Calculated properties

## trigonal NbMoCo4 intermetallic (P-3m1), (10-10) facet, d_slab = 4.0 Å
HSE results
remark: doubtful
magnetic moment: 1.3 μB per atom

## rhombohedral potassium iridium fluoride KIrF6 (R-3m), (11-20) facet, d_slab = 15.2 Å
r²SCAN results
magnetic moment: 0.2 μB per atom

## tetragonal Fe2PtPdNi2 intermetallic (P4/mmm), (101) facet, d_slab = 7.7 Å
DFT-LDA results
magnetic moment: 1.3 μB per atom

## orthorhombic Mn5FeCo6 intermetallic (Cmmm), (010) facet, d_slab = 11.9 Å
r2SCAN+rVV10 results
magnetic moment: 2.4 μB per atom

## tetragonal MnNi3 intermetallic (I4/mmm)
r²SCAN results
magnetic moment: 1.4 μB per atom
experimental value: MnNi3 (Cu3Au(L1_2) type, ordered, Pm-3m): saturation moment per atom 1.1 μB (extrapolated to 0 K, highest reported value)

## orthorhombic calcium nickel oxide CaNi2O5 (Pmmn)
N12 results
magnetic moment: 0.2 μB per atom

## tetragonal NbRu2Fe intermetallic (P4/mmm)
r²SCAN results
magnetic moment: 1.1 μB per atom

## cubic MnAl intermetallic (Pm-3m), (110) facet, d_slab = 6.2 Å
optB86b-vdW results
magnetic moment: 1.5 μB per atom